First-principles data

ZrSi2 (Cmcm), nitrogen atoms inserted at random interstitial positions, N_defects/N_sites = 5.9/100 by PBEsol (remark: the interstitials may not be on their most stable site) -> DOS at EF 0.27 states/(eV atom)
baddeleyite (ZrO2), substitutional Re impurity at the Zr site by r2SCAN -> nearest-neighbour Re–O distance, charge state -3 2.06 Å, magnitude of the Re displacement from its lattice site for defect charge -3 0.71 Å
Ge monomer on Rh(100) by transition-state theory on r2SCAN+rVV10 (remark: this method missed its lab check on barriers; the program warned about an electronic state; the prefactor is assumed, and may be tenfold off) -> exchange frequency per pathway with a surface atom at 25 °C 2.3e-09 s⁻¹, exchange frequency per pathway with a surface atom at 100 °C 4.5e-05 s⁻¹, exchange frequency per pathway with a surface atom at 250 °C 3.4 s⁻¹, exchange frequency per pathway with a surface atom at 400 °C 1700 s⁻¹
reaction TiCpCl3(g) + 7/2 SiHCl3(g) + 6 H2(g) → TiSi2(s) + 3/2 SiCl2(g) + 5/2 C2H4(g) + 21/2 HCl(g) by RPBE//rev-vdW-DF2 (remark: this method missed its lab check, putting depositions too far uphill) -> E_elec(products) − E_elec(reactants) 9.77 eV, ΔG_rxn (200 °C, each gas at 1 bar) 6.76 eV, ΔG_rxn (300 °C, each gas at 1 bar) 6.09 eV, ΔG_rxn (400 °C, each gas at 1 bar) 5.44 eV
4H-SiC (P63mc), substitutional W impurity at the C site, 4H, W on the C(h) site, off-center (interstitial–vacancy-like), q = +3, 1 unpaired electron, 1×10²⁰ cm⁻³, no free-carrier scattering, direction-averaged by HSE06 (partly with r2SCAN force constants) + T-matrix and Boltzmann transport (remark: the same calculation in r2SCAN missed its lab check on dopants that give free carriers; the defect's scattering is probably a little low; leaves out scattering by the defect's spin or reorientation; from a small supercell, whose images affect the defect strongly) -> lattice contribution to the thermal conductivity at 200 K 121 W/m-K, lattice contribution to the thermal conductivity at 400 K 72.9 W/m-K, lattice contribution to the thermal conductivity at 600 K 56.9 W/m-K
(001)Si/SiO2 structure, Si atom (bonded to 3 Si at 2.35 to 2.45 Å; 0.0 Å from the defect's centre; 0.5 Å into the Si from the interface) at a Si dangling bond (backed by three Si) (charge -1; 0.5 Å into the Si from the interface) in a stack by HSE06 ΔSCF (remark: atoms' shifts narrowly missed their lab check; one small model of the interface; the frozen core made Si's shifts 12% too large in test molecules) -> ΔEB(Si 2p) referenced to the mean EB inside the Si without the defect -1.43 eV
reaction Cu(hfac)2(g) + SiH4(g) → Cu(s) + SiH3OC(CF3)(CHC(CF3)(O))(g) + Hhfac(g), Hhfac: hexafluoroacetylacetone (enol), hfac: hexafluoroacetylacetonate by RPBE//rev-vdW-DF2 (remark: this method missed its lab check, putting depositions too far uphill) -> E_elec(products) − E_elec(reactants) -1.00 eV, ΔG_rxn (200 °C, each gas at 1 bar) -1.15 eV, ΔG_rxn (300 °C, each gas at 1 bar) -1.20 eV, ΔG_rxn (400 °C, each gas at 1 bar) -1.25 eV
hexagonal La2O3 (P-3m1), Al on La's site next to Zr on La's site, in its lowest form at each charge by HSE06 (remark: not checked against measurements) -> formation energy relative to the unstrained crystal at -1.5% hydrostatic volume strain, charge -1, Fermi energy at the valence band edge -79 meV, formation energy relative to the unstrained crystal at +1.5% hydrostatic volume strain, charge -1, Fermi energy at the valence band edge 42 meV, strain-induced shift in formation energy under -2% in-plane biaxial strain on (001), q = -1, EF = E_VBM -530 meV, strain-induced shift in formation energy under +2% in-plane biaxial strain on (001), q = -1, EF = E_VBM 234 meV, change in defect formation energy at -1% strain under uniaxial stress along [100] for charge state -1, most favorable orientation, Fermi level at the VBM -106 meV, change in defect formation energy at +1% strain under uniaxial stress along [100] for charge state -1, most favorable orientation, Fermi level at the VBM -53 meV
HfO2 (Pca21), Al on Hf's site next to a vacancy of O, charge +2, spin 1/2, on the O site with 4 Hf at a mean 2.18 Å, about C1 symmetry, nucleus: Hf with 6 O at 2.00 to 2.20 Å, 3.24 Å from the atom with the most spin by PBEsol on HSE06 geometries (remark: the electron may be partly the host's own; the isotropic part lacks core polarization) -> isotropic component of the ¹⁷⁷Hf hyperfine tensor -3.26 MHz, ¹⁷⁷Hf anisotropic hyperfine parameter b (A∥ = a + 2b) -0.12 MHz
W(110) with a terrace Cl coverage of 5.3 nm⁻², etch step *WOCl2 + *Cl → WOCl3(g) (the W is an adatom, and takes Cl from the terrace), simulation cell with a 1.13 nm² cross-section parallel to the surface by rev-vdW-DF2//r2SCAN+rVV10 (remark: not checked against measurements) -> surface reaction energy before product desorption -0.01 eV
protonolysis reaction Ru(CH3O)F4(g) + CH3OH(g) → Ru(CH3O)2F3(g) + HF(g) by ωB97M-V//ωB97X-D3(BJ) (remark: this method missed its lab check on activation energies; spin-contaminated) -> activation enthalpy at 298 K relative to the separated reactants on the doublet surface -22.5 kJ mol⁻¹
outward diffusion of F at the Al-terminated θ-CuAl2(001) surface, 1.4 F atoms/nm², from its most stable site 2.15 to 5 Å deep to that up to 2.15 Å deep by rev-vdW-DF2 (remark: not checked against measurements) -> overall classical barrier height (ZPE excluded) 0.66 eV, change in the energy barrier on including zero-point energy -0.02 eV, prefactor of the rate constant at 300 °C 4.1e+12 s⁻¹
α-cristobalite SiO2(101) at a hydroxyl coverage of 4.9 nm⁻² (one OH per silanol Si), reaction Ge-O-H* + SiH(NMe2)3 → Ge-O-SiH(NMe2)2* + HNMe2 (next cycle's ligand exchange; following O-H* + GeCl4 → O-GeCl3* + HCl and then O-GeCl3* + H2O → O-GeCl2(OH)* + HCl and then O-GeCl2(OH)* + H2O → O-GeCl(OH)2* + HCl and then O-GeCl(OH)2* + H2O → O-Ge(OH)3* + HCl; the grafted Ge is bonded to one O of the surface), calculated in a cell of 1.63 square nanometers by rev-vdW-DF2//r2SCAN+rVV10 (remark: r2SCAN+rVV10 missed its lab check on barriers; a higher saddle may lie on the way; a lower path may exist) -> activation energy from the adsorbed state 0.65 eV, transition state energy ETS referenced to the non-interacting reactants -0.48 eV, reverse barrier from the adsorbed products 0.98 eV, effective activation barrier E_eff (maximum height of any state above any preceding state, desorption included) 0.65 eV
H2O2 adsorbed on CH2CHCH2-precovered Ir(111) with 2.9 CH2CHCH2 per nm², 1.03 nm² of surface per periodic cell by rev-vdW-DF2 (remark: this method missed its lab check on clean surfaces; it binds differently on the clean surface) -> ΔΔE_ads vs. clean surface (positive = weaker binding) 0.08 eV
isolated neutral La–Re atom pair, lowest electronic state found, relative to the separated-atom limit by scalar-relativistic r2SCAN (remark: not checked against measurements; r2SCAN's free La atom has a configuration that isn't the lowest in CCSD(T); lacks spin-orbit coupling, which matters here) -> energy relative to the separated atoms at R = 1.1 Å 191.6 eV, energy relative to the separated atoms at R = 1.2 Å 117.8 eV, energy relative to the separated atoms at R = 1.3 Å 71.67 eV, energy relative to the separated atoms at R = 1.4 Å 42.64 eV, energy relative to the separated atoms at R = 1.5 Å 24.28 eV, energy relative to the separated atoms at R = 1.6 Å 12.74 eV
aqueous-phase scission of the yttrium–oxygen bond in Y(OH)F(H2O)-OY(OH)2(H2O) (a molecular model for Y2O3) by HCl, via initial addition of the incoming ligand to the metal, 1 M etchant as a preformed complex, 3 added explicit waters by ωB97M-V/SMD//B3LYP-D4 (remark: this method missed its lab check; the metal has fewer neighbors than in many solids, so may react far more easily than its film; the metal may hold too few waters; ωB97M-V's barriers on metals are below measured ones; forms with a further bridge, which can be much lower, were left out) -> gas-phase ΔEel part of the activation Gibbs energy at 25 °C 39.0 kJ mol⁻¹, contribution of implicit solvation to the free energy of activation at 25 °C 8.2 kJ mol⁻¹, ZPE contribution to ΔG‡ at 25 °C -1.2 kJ mol⁻¹, thermal correction to ΔH‡ at 25 °C (ZPE not included) -4.5 kJ mol⁻¹, -TΔS term in the Gibbs free energy barrier at 25 °C 8.5 kJ mol⁻¹
clean Si(100) surface with the p(2×2) buckled-dimer reconstruction, one impact of a neutral 50 eV Ne atom, normally incident on a substrate at 0 K, aimed 0.1 Å off the outermost silicon atom, along a line 0.10 Å from top-layer silicon and 1.82 Å from silicon 1.4 Å beneath the top, depths from the outermost substrate atom, negative on the vacuum side by r2SCAN molecular dynamics (remark: the pseudopotentials make the closest collision's repulsion too low; one trajectory, not a mean) -> instantaneous separation r between the projectile and its nearest neighbour at 0.6 fs 3.28 Å, instantaneous separation r between the projectile and its nearest neighbour at 3.6 fs 2.63 Å, instantaneous separation r between the projectile and its nearest neighbour at 6.6 fs 1.98 Å, instantaneous separation r between the projectile and its nearest neighbour at 9.6 fs 1.36 Å, instantaneous separation r between the projectile and its nearest neighbour at 13.3 fs 0.98 Å, instantaneous separation r between the projectile and its nearest neighbour at 16.6 fs 1.43 Å
HCOOH(ad) → COOH(ad) + H(ad) on Cp/Ru(10-15) (Cp precoverage 1.8 × 10¹⁴ cm⁻²), 1.69 nm² of surface per periodic cell by rev-vdW-DF2 (remark: this method missed its lab check on clean surfaces' barriers; any barrier to entering the layer is left out; no saddle, as the path falls straight to the products) -> E_max of the proposed path vs. gas-phase reactant -1.16 eV
amorphous Ga-Zn-O with Ga:Zn = 1:1, O atom (bonded to 1 Ga and 2 Zn at 1.82 to 1.96 Å), quenched structure 3, no defects by HSE06 on r2SCAN geometries (remark: such values missed their lab check; a learned potential made the glass) -> ¹⁷O C_Q 5.04 MHz
H* elimination from adsorbed Ni(iPr-amd)2 to give Ni(CH3CH(CH2)NC(CH3)NCH(CH3)CH3)(iPr-amd)* on Al/Ni-terminated NiAl(110) precovered with 1.8 CH3CH(CH2)CH3/nm², 1.64 nm² cell, iPr-amd: N,N'-diisopropylacetamidinate by optB88-vdW//rev-vdW-DF2 (remark: the same calculation in rev-vdW-DF2 missed its lab check on clean surfaces' barriers) -> energy barrier for the surface reaction from the adsorbed initial state 1.15 eV
the product complex of the gas-phase ligand exchange InH(CH3)2 + BH3 → InH2(CH3) + BH2CH3, singlet by PW6B95-D3(BJ)//ωB97X-D3(BJ) (remark: not checked against measurements) -> enthalpy minus the summed enthalpies of the isolated reactants, all at 298 K -149.7 kJ mol⁻¹
clean cubic TaN(100) in a distorted geometry, I atom (bonded to Ta of the surface; one of 2 alike) of reacted SiI4 (split into I2Si (on Ta) and 2 × I (on Ta)), surface coverage 0.65 nm⁻² by PBEsol ΔSCF on r2SCAN+rVV10 geometries (remark: not checked against measurements; the thin slab distorts; the surface is metastable, as it has a lower form; the slab is probably too thin, so it may be 0.4 eV off; other products may be lower) -> BE(I 3d5/2) + Φ(adsorbate-free surface) − BE(I 3d5/2, I bonded to Si in SiI4 gas) -3.70 eV
amorphous In-Ga-Zn oxide (In:Ga:Zn = 5:1:6), O atom (bonded to 2 In and 2 Zn; 3.04 Å from the defect) at an O vacancy holding one H (charge +1; as H on metal; the missing O was bonded to 3 In; nearest metals In at 2.1 Å, In at 2.3 Å, In at 2.5 Å, Zn at 3.4 Å and In at 3.5 Å) by r2SCAN (remark: such values missed their lab check; a learned potential made the glass; the sign means little, as η is near 1) -> ¹⁷O C_Q 2.67 MHz, electric field gradient asymmetry parameter 0.99
SnO2 (P42/mnm) heavily doped with I to 1.7×10²¹ cm⁻³ (3.12% substitution of O), periodic charge-neutral dopants, lattice of the undoped crystal from r2SCAN, site point group m, no spin-orbit coupling by HSE06 on r2SCAN geometries (remark: this method missed its lab check; the host is distorted throughout the cell; another form is close in energy, and other methods may prefer it) -> optical bandgap increase with EF raised rigidly in the undoped host bands to give the same electron count 1.856 eV, m*e,opt of the undoped host in the RBA at matched carrier density 0.430 m₀, bare plasma energy for the same number of electrons in the rigid bands of the undoped host 2.35 eV